Simulation summary

Task: estimate the HSE06+D3(BJ) result for In₄Al₃GaS₄Se₄ [Pm] (remark: doubtful: it includes the strain energy of another functional's geometry).
Answer: ΔE_mix vs. Pm InGaSSe and Pm InAlSSe -1.857 meV per atom